DFT results

Formula & Space group & Case & Functional & Remark & Result & experiment \\
\hline
monoclinic BiSbTe3 & P2/m, #10 & sheet, 2 layers & optB88-vdW & - & ionization potential (IP) 5.04 eV & - \\
TaN & P-62m & (10-10) surface, 16.5 Å film & AM05 & doubtful: the k-mesh, or the interpolation on it, may be too coarse & DOS near EF (about ±0.2 eV) 0.248 states/eV per atom & - \\
CaTe & - & (110) film, about 9 Å thick, with Zn for the outermost Ca & DFT (PBEsol) & - & ionization potential (IP) 5.60 eV & - \\
tetragonal MoW2Si6 & I4/mmm, #139 & (110) facet, 9.1 Å film & DFT (PBEsol) & - & mean nearest-neighbour (NN) spacing 2.523 Å; separation of the film's two opposite outermost atomic planes 6.905 Å; shortest interatomic distance 2.489 Å & - \\
Co2Al5 & C2/m & (100) surface, 11.1 Å film & DFT (PBE) & - & computed band gap 0.00 eV & - \\
rhombohedral NbZrC2 & R-3m, #166 & neutral niobium vacancy (V_Nb), 28-atom cell & r2SCAN meta-GGA & - & DOS near EF (about ±0.4 eV) 0.243 states/eV per atom & - \\
zinc-blende ScN & F-43m & - & DFT (PBEsol) & - & highest Γ-point phonon frequency of the simulation cell 610.5 cm-1 & - \\
wurtzite GaP & P6_3mc, #186 & (10-10) facet, 13.5 Å film & PBE0@PBE & - & EA 3.26 eV & GaP (zincblende, F-43m): electron affinity 3.65 eV (300 K) \\